Cu$_{2}$NbVO$_{6}$ (R3) / PBEsol (remark: doubtful: the cell and its end members may not have kept one structure) / mixing enthalpy with respect to R$\bar{3}$ CuVO$_{3}$ and R$\bar{3}$ CuNbO$_{3}$: 1.701 meV/atom